Simulation summary

Calculations on the acetylacetonate detachment step on Al–Ir-terminated IrAl(110) (Al(CH3CH(CH2)CH3)2(acac)* → Al(CH3CH(CH2)CH3)2* + acac*) (acac: acetylacetonate) with RPBE//rev-vdW-DF2 (remark: an earlier saddle may be higher; no saddle, and the path may rise further) yield an apparent barrier along the proposed path, referenced to the gas-phase reactant of 1.69 eV.
Calculations on the reaction HCl* → Cl* + H* on Rh(211) with optB88-vdW//rev-vdW-DF2 (remark: the same calculation in rev-vdW-DF2 missed its lab check; no saddle, as the path falls straight to the products; a reactant or product has no intact minimum) yield an apparent barrier along the proposed path, referenced to the gas-phase reactant of -0.46 eV.
With rev-vdW-DF2, we obtain for CO2* → CO* + O* on Mo(110) precovered with 7.1 × 10¹⁴ CO cm⁻² (1.12 nm² cell) (remark: this method missed its lab check on clean surfaces' barriers; any barrier to entering the layer is left out; no saddle, as the path falls straight to the products) an apparent barrier along the proposed path, referenced to the gas-phase reactant of -0.87 eV.
With RPBE//rev-vdW-DF2, we obtain for the reaction Co(acac)3* → Co(acac)2* + acac* on Co/Si-terminated CoSi(100) (acac: acetylacetonate) (remark: no saddle, and the path may rise further) an apparent barrier along the proposed path, referenced to the gas-phase reactant of 1.28 eV.
Calculations on the reaction HCl* → Cl* + H* on Si/Ti-terminated C54-TiSi2(131) (axes a < b < c) with r2SCAN+rVV10//rev-vdW-DF2 (remark: the same calculation in rev-vdW-DF2 missed its lab check; probably too high; no saddle, as the path falls straight to the products; a reactant or product has no intact minimum) yield an apparent barrier along the proposed path, referenced to the gas-phase reactant of -0.78 eV.
Calculations on SiBr4* → SiBr3* + Br* on W(110) with optB88-vdW//rev-vdW-DF2 (remark: the same calculation in rev-vdW-DF2 missed its lab check; it probably has a faster way to split; no saddle, as the path falls straight to the products; a reactant or product has no intact minimum; further bonds break past the saddle) yield an apparent barrier along the proposed path, referenced to the gas-phase reactant of -3.32 eV.
Calculations on the reaction Al(CH3CH(CH2)CH3)3* → Al(CH3CH(CH2)CH3)2* + CH3CH(CH2)CH3* on Al/Ni-terminated NiAl(110) precovered with 21.9 Ni per nm² (1.64 nm² cell) with RPBE//rev-vdW-DF2 (remark: the program warned about an electronic state; no saddle, as the path falls straight to the products; a reactant or product has no intact minimum) yield an apparent barrier along the proposed path, referenced to the gas-phase reactant of -0.51 eV.
With r2SCAN+rVV10//rev-vdW-DF2, we obtain for the reaction TaI5* → TaI4* + I* on N-terminated ε-TaN(10-11) (remark: the same calculation in rev-vdW-DF2 missed its lab check; it probably has a faster way to split; no saddle, as the path falls straight to the products; a reactant or product has no intact minimum; further bonds break past the saddle) an apparent barrier along the proposed path, referenced to the gas-phase reactant of -5.64 eV.
Calculations on SiH2(CH3)2* → SiH(CH3)2* + H* on Ru(0001) with r2SCAN+rVV10//rev-vdW-DF2 (remark: the same calculation in rev-vdW-DF2 missed its lab check; it probably has a faster way to split; no saddle was found on the path; a reactant or product has no intact minimum) yield an apparent barrier along the proposed path, referenced to the gas-phase reactant of -2.97 eV.
With optB88-vdW//rev-vdW-DF2, we obtain for the surface reaction AlI3(a) → AlI2(a) + I(a) on the Al termination of θ-CuAl2(001) in the presence of preadsorbed Cu (21.9 atoms per nm²) (1.46 nm² cell) (remark: the same calculation in rev-vdW-DF2 missed its lab check on clean surfaces' barriers; the layer has a lower arrangement that the search missed; the surface itself rearranges; the layer rearranges into a lower form than its reference; the layer is metastable; no saddle was found on the path; a reactant or product has no intact minimum; further bonds break past the saddle) an apparent barrier along the proposed path, referenced to the gas-phase reactant of -2.24 eV.
With rev-vdW-DF2, we obtain for the reaction Cl2* → 2 Cl* on Si-terminated NiSi2(111) (remark: this method missed its lab check; no saddle, as the path falls straight to the products; a reactant or product has no intact minimum) an apparent barrier along the proposed path, referenced to the gas-phase reactant of -0.68 eV.
Calculations on the reaction AlH3(N(CH3)3)* → AlH2(N(CH3)3)* + H* on Ir(111) precovered with 11.6 Al per nm² (1.03 nm² cell) with optB88-vdW//rev-vdW-DF2 (remark: the same calculation in rev-vdW-DF2 missed its lab check on clean surfaces' barriers; the surface itself rearranges; the search may have missed a lower arrangement of the layer; no saddle, as the path falls straight to the products; the top lies below the separated reactants or products) yield an apparent barrier along the proposed path, referenced to the gas-phase reactant of -1.44 eV.
With RPBE//rev-vdW-DF2, we obtain for SiH2Cl2* → SiHCl2* + H* on Co(0001) (remark: it probably has a faster way to split; no saddle was found on the path; a reactant or product has no intact minimum; further bonds break past the saddle) an apparent barrier along the proposed path, referenced to the gas-phase reactant of 0.28 eV.
Calculations on the reaction SiH2Cl2* → SiHCl2* + H* on Ni(111) with RPBE//rev-vdW-DF2 (remark: it probably has a faster way to split; no saddle, as the path falls straight to the products; a reactant or product has no intact minimum) yield an apparent barrier along the proposed path, referenced to the gas-phase reactant of -0.30 eV.
Calculations on the decomposition of adsorbed MoO2Cl2 to adsorbed MoO2Cl and adsorbed Cl on silicon-terminated tetragonal MoSi2(112) with 8.1 preadsorbed chlorine atoms per square nanometer (1.24 nm² cell) with RPBE//rev-vdW-DF2 (remark: the layer has a lower arrangement that the search missed; the surface itself rearranges; the layer rearranges into a higher form than its reference, and a lower one may exist; may include a further rebuilding of the surface; no saddle was found on the path) yield an apparent barrier along the proposed path, referenced to the gas-phase reactant of 2.21 eV and a peak energy shift ΔE_peak vs. the clean surface (proposed path, gas-referenced energies) of 3.42 eV.
Calculations on the reaction Zn(C2H5)2* → Zn(C2H5)* + C2H5* on Cu(111) with optB88-vdW//rev-vdW-DF2 (remark: the same calculation in rev-vdW-DF2 missed its lab check; it probably has a faster way to split; no saddle, as the path falls straight to the products; a reactant or product has no intact minimum) yield an apparent barrier along the proposed path, referenced to the gas-phase reactant of -0.88 eV.
With r2SCAN+rVV10//rev-vdW-DF2, we obtain for the conversion of surface-bound cyclo[C(CH3)(SiI3)CHCHCHCH] to surface-bound cyclo[C(CH3)(SiI2)CHCHCHCH] and one iodine adatom on the scandium/silicon-terminated (010) face of ScSi (cell edges c < a < b) (remark: the same calculation in rev-vdW-DF2 missed its lab check; it probably has a faster way to split; no saddle, as the path falls straight to the products; a reactant or product has no intact minimum) an apparent barrier along the proposed path, referenced to the gas-phase reactant of -3.14 eV.